Calculated properties

Compound  Space group  Theory  Result
LiCaPdGe  Pnma  DFT (r2SCAN)  theoretical band-gap energy 0.0 eV
Sr5Ga5Si3H2  R3m  isotropic Eliashberg theory in PBEsol  isotropic Migdal–Eliashberg critical temperature 2.0 K